DFT results

| Compound | Case | Method | Remark | Mean absolute ¹⁷O NQCC (C_Q) over all O nuclei [MHz] | ⟨abs(C_Q)⟩ of ¹⁷O over the 16 sites with 3 metal–O bonds each [MHz] | ⟨abs(C_Q)⟩ of ¹⁷O over the 71 sites with 4 metal–O bonds each [MHz] | ⟨abs(C_Q)⟩ of ¹⁷O over the 3 sites with 5 metal–O bonds each [MHz] |
|---|---|---|---|---|---|---|---|
| amorphous In-Zn-O with In:Zn = 1:1 | 90 O atoms, defect-free, melt-quenched sample 5 | HSE06 on r2SCAN geometries | such values missed their lab check; a learned potential made the glass | 2.90 | 4.39 | 2.62 | 1.63 |